{"formula": "Rb2SrCaAsP", "sg": "Pm", "case": "+3% axial strain in the [100] direction", "xc": "r2SCAN meta-GGA", "calculated smallest direct gap [eV]": 1.671}
{"formula": "C10H10Fe", "sg": "P21/c", "case": "at 1 GPa", "xc": "HSEsol", "calculated smallest direct gap [eV]": 4.855}
{"formula": "Ca3AlN3", "sg": "Cmcm", "xc": "DFT (PBEsol)", "calculated smallest direct gap [eV]": 0.388}
{"formula": "Mg2CdZnS4", "sg": "Cm", "xc": "r2SCANh", "calculated smallest direct gap [eV]": 3.276}
{"formula": "Zn3Al2S5Se", "sg": "R3", "case": "under biaxial strain of +3% in the (0001) plane, other dimensions fixed", "xc": "HSE06 hybrid DFT", "calculated smallest direct gap [eV]": 3.138, "median of the optical transition energies [eV]": 7.541, "energy relative to the unstrained structure [meV per atom]": 12.33, "average of the two in-plane principal stresses (tension taken as positive) [GPa]": 3.128}
{"formula": "ZnS2C2Se6F6", "sg": "R-3", "xc": "HSE06+D3(BJ)", "calculated smallest direct gap [eV]": 0.733}
{"formula": "CdC2N2S2", "sg": "C2/c", "xc": "HSE06 hybrid DFT", "calculated smallest direct gap [eV]": 3.871, "hole effective mass (harmonic mean over directions) [m₀]": 1.679}
{"formula": "Cu3NbS4", "sg": "I-42m", "xc": "HSE06 hybrid DFT", "calculated smallest direct gap [eV]": 1.476}
{"formula": "C2H8IN", "sg": "C2/m", "case": "1.5 GPa", "xc": "HSE06+D3(BJ)", "calculated smallest direct gap [eV]": 5.909}
{"formula": "SrCd2Sb2", "sg": "P-3m1", "case": "lattice fixed to that of SrCd2As2", "xc": "WC", "calculated smallest direct gap [eV]": 0.599}
{"formula": "CdSn2ZnO4", "sg": "Imm2", "xc": "GW (G0W0@HSE06)", "calculated smallest direct gap [eV]": 2.327}
{"formula": "Rh2O3(II)-type Al2O3", "xc": "r2SCAN meta-GGA", "calculated smallest direct gap [eV]": 6.602, "measured": "Al2O3 (hR10, R-3c): band gap = 8.7 eV (ceramic, >99% purity)"}
{"formula": "orthorhombic BeSiN2", "sg": "Pna21", "case": "(001)-plane biaxial strain: +1.5%", "xc": "HSE06 hybrid DFT", "calculated smallest direct gap [eV]": 6.736, "hole effective mass (harmonic mean over directions) [m₀]": 0.703, "energy relative to the unstrained structure [meV per atom]": 6.790, "average of the two in-plane principal stresses (tension taken as positive) [GPa]": 8.646}
{"formula": "α-HgS", "case": "(11-20)-plane biaxial strain: -1.5%", "xc": "r2SCANh", "calculated smallest direct gap [eV]": 2.483, "measured": "unstrained HgS (red HgS, P3121): band gap = 2.1 eV"}
{"formula": "HgGa2Te2Se2", "sg": "P1", "xc": "HSE06 hybrid DFT", "calculated smallest direct gap [eV]": 1.539, "hole effective mass (harmonic mean over directions) [m₀]": 0.280}
{"formula": "Al2Ga2S5Se", "sg": "C2", "case": "under biaxial strain of +1.5% in the (001) plane, other dimensions fixed", "xc": "SCAN+rVV10", "calculated smallest direct gap [eV]": 1.619}
{"formula": "C14H4S12", "sg": "P-1", "case": "(001)-plane biaxial strain: -3%", "xc": "r2SCAN meta-GGA", "calculated smallest direct gap [eV]": 1.124}
{"formula": "C2H6IAs", "sg": "Pbca", "case": "on the lattice of C2H6ISb", "xc": "HSE06+D3", "calculated smallest direct gap [eV]": 4.027}
{"formula": "WO2F2", "sg": "Cmcm", "xc": "DFT-LDA", "calculated smallest direct gap [eV]": 3.804}
{"formula": "RbTaP2O8", "sg": "C2/m", "case": "+1% axial strain in the [001] direction", "xc": "HSE06 hybrid DFT", "calculated smallest direct gap [eV]": 5.132}
{"formula": "ZrSb2O6F2", "sg": "P-3m1", "xc": "mBJ", "calculated smallest direct gap [eV]": 4.237}
{"formula": "HfZr2S6", "sg": "P-31m", "xc": "GW (G0W0@r2SCAN)", "calculated smallest direct gap [eV]": 2.582}
{"formula": "Sr4SnGeO8", "sg": "Cmmm", "xc": "HSE06 hybrid DFT", "calculated smallest direct gap [eV]": 4.466}
{"formula": "PtZr2Se3Te2S", "sg": "Cm", "xc": "OFR2", "remark": "doubtful: the gap is so narrow that the bands may be crossed or inverted", "calculated smallest direct gap [eV]": 0.096}
{"formula": "GaBAs2", "sg": "Cm", "case": "on the lattice of AlBAs2", "xc": "revTPSS", "calculated smallest direct gap [eV]": 0.345}
{"formula": "C4Cl6Ge2O4Ru", "sg": "P21/c", "case": "at 3 GPa", "xc": "optPBE-vdW", "calculated smallest direct gap [eV]": 3.165}
{"formula": "alpha-WO3", "sg": "P4/nmm", "case": "[100]–[001] shear strain: +6.75%", "xc": "DFT (PBEsol)", "calculated smallest direct gap [eV]": 0.541, "measured": "unstrained WO3 (P21/c): smallest direct gap = 3.5 eV (direct optical gap, photoelectrochemical)"}
{"formula": "SnZnO2", "sg": "P21/m", "xc": "HSE06@PBE", "remark": "doubtful", "calculated smallest direct gap [eV]": 2.279}
{"formula": "Si2H8N2", "sg": "P21/c", "case": "2 GPa", "xc": "HSE06+D3", "calculated smallest direct gap [eV]": 4.041}
{"formula": "C2MgN2Se2", "sg": "P21/c", "case": "at 4.5 GPa", "xc": "PBEsol+D3", "calculated smallest direct gap [eV]": 2.723}
{"formula": "CsRbAs2O5", "sg": "P1", "xc": "HSE06 hybrid DFT", "calculated smallest direct gap [eV]": 5.593}
{"formula": "InAl7As8", "sg": "Pmm2", "xc": "PBEsol+D3(BJ)", "calculated smallest direct gap [eV]": 1.234}